Simulation summary

wurtzite ZnS with Ca on 41.7% of the cation sites (stress-free, one quasi-random Zn28Ca20S48 cell) was studied in HSE (remark: not checked against measurements), where its longitudinal sound velocity v$_{33}$^D equals 4.80 km s⁻¹.
Within LDA, ZnO (wurtzite), Zr content 4.17% of cation sites, compensating cation vacancies 4.17% of cation sites (stress-free, Zn$_{44}$Zr$_2$O$_{48}$ SQS supercell, one configuration) (remark: not checked against measurements) is found to have a longitudinal sound velocity v$_{33}$^D of 5.79 km s⁻¹.
wurtzite Zn0.67Mg0.33O with Sc on 8.33% of the cation sites and compensating vacancies on 4.17% of the cation sites (stress-free, one quasi-random Zn26Mg16Sc4O48 cell) was studied in HSE (remark: not checked against measurements), where its longitudinal sound velocity v$_{33}$^D equals 6.21 km s⁻¹.